DFT results

When InVO4 (F-43m) is calculated with HSE, the lowest ω$_{opt}$(Γ) (< 0 if imaginary) is -47.32 1/cm.
We ran PET-OMAD-S (machine-learned potential) on Na₂InBiI₆ (R3, no. 146) and found that its lowest ω$_{opt}$(Γ) (< 0 if imaginary) is 25.57 1/cm.
When InGaS$_2$ (R3m) (fixed InGaSe$_2$ cell) is calculated with r2SCAN+D3(BJ), the lowest ω$_{opt}$(Γ) (< 0 if imaginary) is 12.92 1/cm.
We ran r²SCAN on Al$_3$PSb$_2$ (I-4m2) (biaxially strained by -0.5% in the (110) plane) and found that its lowest ω$_{opt}$(Γ) (< 0 if imaginary) is 67.16 1/cm, its average lattice thermal conductivity at 300 K is 32.43 W/m·K, its basal-plane (⊥ c) lattice thermal conductivity at T = 300 K is 36.19 W/m·K and its directionally averaged lattice thermal conductivity at 300 K without isotope scattering is 33.23 W/m·K.
When B27 titanium monosilicide (biaxially strained by -0.5% in the (001) plane) is calculated with r²SCAN, the lowest ω$_{opt}$(Γ) (< 0 if imaginary) is 174.2 1/cm.
When MoTaO$_4$ (P-42$_1$m) is calculated with CHGNet 0.3.0 (machine-learned potential) (remark: doubtful: it relaxed to a cell whose proportions differ from the given one's by over 8%), the lowest ω$_{opt}$(Γ) (< 0 if imaginary) is 94.31 1/cm.
We ran PET-OMat-S (machine-learned potential) on Sr$_2$Ag$_2$PAs (P-6m2) and found that its lowest ω$_{opt}$(Γ) (< 0 if imaginary) is 59.78 1/cm.
We ran GGA-PBEsol on W$_2$VC$_2$Si (Cm) and found that its lowest ω$_{opt}$(Γ) (< 0 if imaginary) is 152.1 1/cm, its electron-phonon coupling strength λ is 0.838 and its electron mean free path (EMFP) at 300 K is 1.679 nm.
When SrZnP (C2/m) is calculated with PET-OMat-S (machine-learned potential), the lowest ω$_{opt}$(Γ) (< 0 if imaginary) is 91.51 1/cm.
We ran GGA-PBEsol on SrCa$_2$LaRh (P4/mmm) and found that its lowest ω$_{opt}$(Γ) (< 0 if imaginary) is 52.08 1/cm.
When Al$_4$P$_2$AsSb (R3m) is calculated with PET-OMat-S (machine-learned potential), the lowest ω$_{opt}$(Γ) (< 0 if imaginary) is 47.47 1/cm, the average lattice thermal conductivity at 300 K is 21.10 W/m·K, the basal-plane (⊥ c) lattice thermal conductivity at T = 300 K is 27.23 W/m·K and the directionally averaged lattice thermal conductivity at 300 K without isotope scattering is 21.21 W/m·K.
We ran HSE on Sr2Sb2O7 (Imma) and found that its lowest ω$_{opt}$(Γ) (< 0 if imaginary) is 57.14 1/cm.
We ran r2SCAN+D4 on Be$_4$Se$_3$O (P-43m) and found that its lowest ω$_{opt}$(Γ) (< 0 if imaginary) is 154.8 1/cm, its direction-averaged optical dielectric constant is 5.516, its directionally averaged long-wavelength refractive index is 2.349 and its optical anisotropy Δn (n$_e$ − n$_o$) is 0.000.
When Co2FeAl (Fm-3m) (-2.4% uniaxial strain along [001]) is calculated with EAM (force field), the lowest ω$_{opt}$(Γ) (< 0 if imaginary) is 194.7 1/cm.
When carbon dioxide (I-4m2) is calculated with r2SCAN+D3(BJ), the lowest ω$_{opt}$(Γ) (< 0 if imaginary) is 193.1 1/cm, the direction-averaged optical dielectric constant is 2.965, the directionally averaged long-wavelength refractive index is 1.722 and the optical anisotropy Δn (n$_e$ − n$_o$) is -0.003. Measurements on CO2 (cubic) find a refractive index of 1.4 (at 589 nm, solid CO2).
When In$_2$Al$_2$N$_3$As (Cmm2) (under 3 GPa pressure) is calculated with PET-OMat-S (machine-learned potential), the lowest ω$_{opt}$(Γ) (< 0 if imaginary) is 82.64 1/cm.